MACE-MPA-0 (machine-learned potential) gives Ba4HfSnTi2O12 (Amm2) an average volume per atom of 14.1 Å3/atom.

vdW-DF gives CaVAsO6 (Cm, monoclinic) a m_e* of 5.16 m₀.

DFT-LDA gives TaCo2 (Fd-3m, cubic) (-0.5% biaxial strain in the (111) plane) a density of states within about 0.2 eV of the Fermi energy of 1.458 states/eV per atom, a spin polarization P close to the Fermi level of -9.46 % and a largest single-site spin moment (m_max) of 0.213 Bohr magnetons.

LAK predicts that zinc-blende HfC (F-43m) has a calculated band gap of 0.84 eV.

DFT (PBE) predicts that ordered CuGa0.5Al0.5O2 (P-3m1, trigonal) (+2% biaxial strain in the (0001) plane) has a ΔE vs. the undeformed cell of 7.561 meV/atom and a mean in-plane stress σ_∥ (positive = tensile) of 5.358 GPa.

DFT-LDA gives ordered Mg0.5Zn0.5Te (R3m, rhombohedral) an average volume per atom of 29.7 Å3/atom.

r2SCAN meta-GGA gives LaYTa2O8 (C2, monoclinic) a formation energy from the elements of -3.53 eV per atom.

DFT (PBEsol) gives CO2 (P6222) a calculated density of 3.009 g/cm^3, a mean nearest-neighbour distance of 1.389 Å, a cell parameter a of 4.258 Å, a unit-cell edge length c of 4.640 Å and a mean distance d_avg of the 4 nearest atoms from the C site of 1.389 Å. Experiment gives CO2 (dry ice, Pa-3) a density of 1560 kg/m³.